DFT results

- ZnMnAs2O7 in #14: r2SCAN+U separation of the two highest valence bands in the VBM spin channel 0.06 eV
- C4H6MnN6O3 in #14: r2SCAN+rVV10 separation of the two highest valence bands in the VBM spin channel 0.00 eV
- TcBr4 in #61: r2SCAN+rVV10 separation of the two highest valence bands in the VBM spin channel 0.00 eV
- PrCrTeO6 in #163: r2SCAN+U separation of the two highest valence bands in the VBM spin channel 0.00 eV
- Na3Zn2RuO6 in C2/m: DFT-r2SCAN separation of the two highest valence bands in the VBM spin channel 0.04 eV
- YbO2 in #12: DFT-r2SCAN separation of the two highest valence bands in the VBM spin channel 0.02 eV
- Na2Ni2TeO6 in C2/m: r2SCAN+U separation of the two highest valence bands in the VBM spin channel 0.00 eV
- RhMoO4 in #109: r2SCAN+U separation of the two highest valence bands in the VBM spin channel 0.19 eV
- Cu2Te2O5Cl2 in P-4: DFT-r2SCAN separation of the two highest valence bands in the VBM spin channel 0.00 eV
- CaNi3(P2O7)2 in #14: r2SCAN+U separation of the two highest valence bands in the VBM spin channel 0.06 eV
- Tl3NpPu2Te6 in #12: r2SCAN+rVV10 separation of the two highest valence bands in the VBM spin channel 0.10 eV
- LiFe(SeO4)2 in C2/m: r2SCAN+U separation of the two highest valence bands in the VBM spin channel 0.18 eV
- MnIn2F6 in #2: r2SCAN+U separation of the two highest valence bands in the VBM spin channel 0.21 eV
- Tl3Mn2PaSe6 in #12: r2SCAN+rVV10 separation of the two highest valence bands in the VBM spin channel 0.00 eV
- ZnRuTaO6 in #102: DFT-r2SCAN separation of the two highest valence bands in the VBM spin channel 0.01 eV
- Na2CaPuO4 in P2/m: DFT-r2SCAN separation of the two highest valence bands in the VBM spin channel 0.12 eV
- CaCuO2 in P21/c: DFT-r2SCAN separation of the two highest valence bands in the VBM spin channel 0.00 eV
- Mn2Os(CN)6 in #162: DFT-r2SCAN separation of the two highest valence bands in the VBM spin channel 0.00 eV
- Gd6CoCl10 in #2: r2SCAN+rVV10 separation of the two highest valence bands in the VBM spin channel 0.06 eV
- Na2PbTcCl8 in #10: r2SCAN+rVV10 separation of the two highest valence bands in the VBM spin channel 0.11 eV
- Li2YUF8 in I-4: r2SCAN+U separation of the two highest valence bands in the VBM spin channel 0.00 eV
- Rb2BaPuO5 in #71: DFT-r2SCAN separation of the two highest valence bands in the VBM spin channel 0.83 eV
- NaFe2Mo2O8(OH)·H2O in #8: r2SCAN+U separation of the two highest valence bands in the VBM spin channel 1.13 eV
- NaBa2Cu3O6 in #69: DFT-r2SCAN separation of the two highest valence bands in the VBM spin channel 0.00 eV